Within PET-OMat-S (machine-learned potential), WCoCu (#107) is found to have a formation energy from the elements of 0.23 eV per atom.

CsKTeSe (#156) was studied in PET-OMat-S (machine-learned potential), where its formation energy from the elements equals -0.92 eV per atom.

Within MS1, ZrTaNb (#156) is found to have a formation energy from the elements of 0.09 eV per atom.

GeTi₄S₇Se₃ (#156) was studied in PET-OMAD-S (machine-learned potential) (remark: doubtful: it includes the strain energy of another functional's geometry), where its formation energy from the elements equals -1.09 eV per atom.